According to rev-vdW-DF2, the reaction AlH(CH$_{3}$)$_{2}$* → AlH(CH$_{3}$)* + CH$_{3}$* on Al/Cu-terminated θ-CuAl$_{2}$(101) (remark: it probably has a faster way to split) has a d$_{TS}$(Al-C), breaking bond of 2.48 Å, an imaginary frequency of the transition state (magnitude, rigid slab) of 50 cm^-1, a net Bader charge of the adsorbate at the transition state of -0.26 e and a zero-point energy contribution to the forward activation barrier of -0.01 eV. At the rev-vdW-DF2 level, the reaction Al(CH3CH(CH2)CH3)2(hfac)* → Al(CH3CH(CH2)CH3)(hfac)* + CH3CH(CH2)CH3* on Al/Cu-terminated η2-CuAl(001) (axes b < c < a) (hfac: hexafluoroacetylacetonate) (remark: an earlier saddle may be higher) shows a d$_{TS}$(Al-C), breaking bond of 3.02 Å, an imaginary frequency of the transition state (magnitude, rigid slab) of 130 cm^-1, a net Bader charge of the adsorbate at the transition state of -2.04 e and a zero-point energy contribution to the forward activation barrier of -0.01 eV.